Calculated properties

Formula; Case; Theory; Remark; C 1s core-level shift with respect to C bound to 2 O atoms in gaseous CO2 [eV]
a-SiO2 (4.1 OH/nm²); "C atom (in CO2; bonded to 2 O, and to O of the surface) of reacted CO2 (inserted into a surface Si-O bond), surface coverage 0.69 nm⁻²"; HSE06 ΔSCF on r2SCAN+rVV10 geometries; "not checked against measurements; one small patch, and a learned potential made the glass; the surface is metastable, as it has a lower form; other products may be lower; less sure, as electrons probably drifted into a level that the hole pulls down"; -0.90